{"formula": "Sn diffusion along the coincidence interface of Cu(111) with Ta-terminated trigonal Ta2N(0001)", "case": "13:9 supercell match, relative rotation 13.9°, with the strain (-1.2% and -1.2%) applied to Ta2N", "xc": "DFT-r2SCAN", "remark": "this method missed its lab check; an idealized interface", "energy of Sn in the substitutional position above its ground-state configuration there [eV]": 0.00, "ΔE(Sn_Cu–V_Cu) vs. the lowest-energy Sn configuration there [eV]": 0.18}